perovskite TbRhO3 was studied in r2SCAN, where its elastic constant (C44) equals 44.7 GPa, its elastic constant (C55) equals 130 GPa and its elastic constant (C66) equals 87.4 GPa.
Within r2SCAN, LiGe3P3 (Pmc21) is found to have an elastic constant (C11) of 146 GPa, an elastic constant (C12) of 7.8 GPa, an elastic constant (C13) of 27.0 GPa, an elastic constant (C22) of 48.3 GPa, an elastic constant (C23) of 26.9 GPa and an elastic constant (C33) of 52.5 GPa.
Within r2SCAN, Ir (P63/mmc) is found to have an elastic constant (C11) of 688 GPa, an elastic constant (C12) of 226 GPa, an elastic constant (C13) of 218 GPa, an elastic constant (C33) of 702 GPa and an elastic constant (C44) of 176 GPa.
Within r2SCAN+U, SrCo4O8 (C2/m) is found to have an elastic constant (C11) of 282 GPa, an elastic constant (C12) of 78.5 GPa, an elastic constant (C13) of 33.3 GPa, an elastic constant (C22) of 285 GPa, an elastic constant (C23) of 38.0 GPa and an elastic constant (C33) of 132 GPa.
Ag2WSe4 (I-42m) was studied in r2SCAN+rVV10, where its elastic constant (C11) equals 69.3 GPa, its elastic constant (C12) equals 12.6 GPa, its elastic constant (C13) equals 14.1 GPa, its elastic constant (C33) equals 24.3 GPa, its elastic constant (C44) equals 13.3 GPa and its elastic constant (C66) equals 10.3 GPa.
MnCoNiIn (F-43m) was studied in r2SCAN, where its elastic constant (C11) equals 202 GPa, its elastic constant (C12) equals 116 GPa and its elastic constant (C44) equals 108 GPa.
LuCd3 (Cmcm) was studied in r2SCAN, where its elastic constant (C11) equals 85.4 GPa, its elastic constant (C12) equals 52.0 GPa, its elastic constant (C13) equals 50.7 GPa, its elastic constant (C22) equals 107 GPa, its elastic constant (C23) equals 35.9 GPa and its elastic constant (C33) equals 130 GPa.
Pd3As (I-4) was studied in r2SCAN, where its elastic constant (C16) equals -6.2 GPa.
Ta2Te2Se (C2/m) was studied in r2SCAN+rVV10, where its elastic constant (C46) equals -0.3 GPa.
Within r2SCAN, CaY2Au (Cmcm) is found to have an elastic constant (C44) of 3.9 GPa, an elastic constant (C55) of 28.5 GPa and an elastic constant (C66) of 25.4 GPa.
K2ZnBr4 (P21/m) was studied in r2SCAN+rVV10, where its elastic constant (C44) equals 6.6 GPa, its elastic constant (C55) equals 9.9 GPa, its elastic constant (C66) equals 1.2 GPa, its elastic constant (C15) equals -6.7 GPa, its elastic constant (C25) equals 0.9 GPa and its elastic constant (C35) equals 4.6 GPa.
Within r2SCAN+rVV10, AgTeS2 (Pmn21) is found to have an elastic constant (C11) of 51.6 GPa, an elastic constant (C12) of 12.7 GPa, an elastic constant (C13) of 16.6 GPa, an elastic constant (C22) of 94.6 GPa, an elastic constant (C23) of 34.2 GPa and an elastic constant (C33) of 44.9 GPa.